First-principles data

| Compound | Symmetry | Theory | Result |
|---|---|---|---|
| Ti2Nb3Pd | P-1 | DFT-r2SCAN | log moment slope with log volume 4.35; hydrostatic bulk modulus 151 GPa |
| Ca13Ga14 | C2/m | DFT-r2SCAN | mean Bader basin volume (Ca) 15.8 Å³; mean Bader basin volume (Ga) 31.5 Å³ |
| C16H16O6 | P-1 | r2SCAN+rVV10 | electron density of states mass 5.1 m_e; effective density of conduction states at 300 K 2.9e+20 per cm³; distance to the next conduction band 0.29 eV; hole mass 4.0 m_e; hole density of states mass 3.4 m_e; effective density of valence states at 300 K 1.6e+20 per cm³ |
| Sc4Pt2Ga5 | P2/m | DFT-r2SCAN | elastic constant (C46) 5.3 GPa |
| Ca2PtCu3Ge4 | P-4m2 | DFT-r2SCAN | interband ε2 (3 eV) 8.0; interband ε2 (5 eV) 7.8 |
| Y2RhIn | P4/mmm | DFT-r2SCAN | unscreened plasma energy of free electrons 4.22 eV; least unscreened plasma energy over polarisations 2.84 eV; lowest plasmon 12.30 eV; sunlight absorbed by an opaque piece 44 %; daylight through a 10 nm film 31 %; width of hyperbolic range 0.00 eV |
| rubidium difluorophosphate (RbPO2F2) | Pnma | DFT-r2SCAN | electrons per atom (filled shells, F 2p) 5.5; band centre from the valence band top (filled shells, F 2p) -4.94 eV |
| LaMg2Pt | Cmcm | DFT-r2SCAN | shear modulus 29.2 GPa; Young's modulus 76.0 GPa; Poisson ratio 0.30; density 6.77 g/cm³; hydrostatic bulk modulus 63.6 GPa; universal anisotropy index 0.92 |
| Fr2LaInCl6 | Fm-3m | DFT-HSE06 | calculated band gap 3.72 eV |
| potassium diiodoaurate (KAuI2) | R-3m | r2SCAN+rVV10 | electron density of states mass 0.56 m_e; effective density of conduction states at 300 K 1.1e+19 per cm³; distance to the next conduction band 2.23 eV; hole mass 1.8 m_e; hole density of states mass 3.5 m_e; effective density of valence states at 300 K 1.6e+20 per cm³ |
| In2CrTe4 | P-3m1 | r2SCAN+rVV10 | magnetic moment 0.56 μB per atom |
| Rb2RuCl4F2 | C2/m | r2SCAN+rVV10 | bulk over shear modulus 1.84; longitudinal sound speed 2.85 km/s; transverse sound speed 1.60 km/s; mean sound speed 1.78 km/s; Debye temperature 183 K; minimum lattice thermal conductivity 0.40 W/(m K) |